DFT results

When the (010) surface of Sc3AsTe3 (P21/m) (3.9 Å film) is calculated with r²SCAN, the E_vac − E_CBM is 4.3 eV. We ran HSE06 on ordered Cd0.4Zn0.6S0.4Te0.6 (11-20) (R3m) (6.3 Å thick film) and found that its E_vac − E_CBM is 3.5 eV.